Task: estimate the Boltzmann equation in PET-MAD, on a structure that the potential relaxed and DFT didn't result for SrLaBi3Si3O13 (P63) (temperature: 300).
Answer: mean lattice thermal conductivity at 300 K by the Boltzmann equation in a learned potential 0.99 W/(m K), lattice thermal conductivity in its best direction at 300 K by the Boltzmann equation in a learned potential 1.18 W/(m K), lattice thermal conductivity in its worst direction at 300 K by the Boltzmann equation in a learned potential 0.90 W/(m K), ratio of the best direction's lattice thermal conductivity to the worst's at 300 K by the Boltzmann equation in a learned potential 1.31, mean lattice thermal conductivity with one isotope of each element at 300 K by the Boltzmann equation in a learned potential 0.99 W/(m K) and mean width of the phonons, as a share of their frequency, at 300 K by the Boltzmann equation in a learned potential 4.42 %

Task: estimate the G0W0 with spin-orbit coupling result for K2SnSi3O9·H2O (P2_12_12_1).
Answer: calculated band gap 7.61 eV

Task: estimate the r2SCAN+rVV10 result for Sc3In2Te6 (C2/m).
Answer: width of the hyperbolic range of photon energy 0.00 eV, chroma C* 3, lightness L* 71, redness a* -2, yellowness b* -1 and least plasma energy over polarisations 1.86 eV

Q: What does PBEsol give for CaBeGe (P-6m2)?
A: The highest zone-centre line's slope with pressure is 10.33 cm⁻¹ per GPa, the highest zone-centre line's Grüneisen parameter is 1.41, the highest Raman-active line's slope with pressure is 10.33 cm⁻¹ per GPa, the least Grüneisen parameter of a zone-centre line above 50 cm⁻¹ is 0.86, the bulk modulus under hydrostatic pressure is 61 GPa and the highest vibration at Γ, without the longitudinal shift is 451 cm⁻¹.

Task: estimate the r2SCAN+rVV10 result for CsDyS2 (R-3m).
Answer: volume 28.5 Å³/atom

Task: estimate the HSE06 result for CsCN3 (P-1).
Answer: calculated band gap 4.98 eV

Task: estimate the r²SCAN result for Ba2WO5 (P4mm).
Answer: shear modulus 26 GPa and Young's modulus 66 GPa

Task: estimate the r2SCAN+U result for Cu2Ta2Nb2O11 (C2/c).
Answer: density 6.72 g/cm³ and energy above competing phases 25 meV/atom

Q: What does PBEsol give for K2ThCl6 (P-62m)?
A: The density is 3.73 g/cm³.

Q: What does r²SCAN give for KDyF4 (P4/mmm)?
A: The shear modulus is 39 GPa and the Young's modulus is 99 GPa.

Task: estimate the rev-vdW-DF2 result for GeI2 (R-3m).
Answer: density 5.03 g/cm³ and energy above competing phases -133 meV/atom

Q: What does r²SCAN give for Mn3Ir (P6_3/mmc)?
A: The bulk modulus is 136 GPa.

Task: estimate the HSE06 result for BiAs3O6 (P4332).
Answer: net moment 0.00 μB/atom

Task: estimate the HSE06 result for LiLuZn2Te4 (R3m).
Answer: least vertical distance from the electrons' band to the next, near its edge, in HSE06, up to 5 eV 1.63 eV and limited density-of-states mass of the electrons in HSE06 1.42 mₑ

Task: estimate the r²SCAN result for Fe3Co2Al (P4/mmm) (remark: the magnetic order is undecided).
Answer: largest atomic moment 2.89 μB, magnetisation 1.79 T, size of the spin polarisation at Fermi level 25 % and lead of parallel spins over the best other order 2 meV per magnetic atom

Q: What does r2SCAN+U give for K3Ni2O4 (Cmcm)?
A: The shear modulus is 21 GPa and the Young's modulus is 54 GPa.

Task: estimate the r²SCAN result for ZnBe15O16 (P-4m2).
Answer: calculated band gap 3.68 eV

Task: estimate the Boltzmann equation in r2SCAN+rVV10 result for ZnPo (zinc polonide) (F-43m) (temperature: 300).
Answer: mean lattice thermal conductivity in r2SCAN with dispersion forces at 300 K 10.84 W/(m K), lattice thermal conductivity in its worst direction at 300 K by the Boltzmann equation in r2SCAN 10.84 W/(m K), ratio of the best direction's lattice thermal conductivity to the worst's at 300 K by the Boltzmann equation in r2SCAN 1.00, mean width of the phonons, as a share of their frequency, at 300 K by the Boltzmann equation in r2SCAN 0.97 % and share of the lattice thermal conductivity that is tunnelling between modes at 300 K by the Boltzmann equation in r2SCAN 0.89 %

Q: What does PBEsol give for RhSn (P-62m)?
A: The shear modulus is 72 GPa and the Young's modulus is 187 GPa.

Q: What does rev-vdW-DF2 give for Hf2ReH (Immm)?
A: The density is 15.31 g/cm³, the energy above competing phases is 282 meV/atom and the states at Fermi level is 0.95 per eV per atom.

Task: estimate the r²SCAN result for Li5Sn2 (R-3m).
Answer: width of the hyperbolic range of photon energy 0.00 eV, chroma C* 6, lightness L* 68, redness a* -1, yellowness b* -6 and least plasma energy over polarisations 3.88 eV

Task: estimate the r²SCAN result for MnRuAl3 (I4mm).
Answer: lead of parallel spins over the best other order -13 meV per magnetic atom

Task: estimate the G0W0 from r2SCAN (with r2SCAN's spin-orbit coupling added) result for CaZn2Ga2P4 (R-3m).
Answer: calculated least direct gap by G0W0 with spin-orbit coupling 1.07 eV and calculated excess of the least direct gap over the band gap by G0W0 with spin-orbit coupling 0.12 eV

Q: What does r²SCAN give for InAlS3 (P61)?
A: The net moment is 0.00 μB/atom.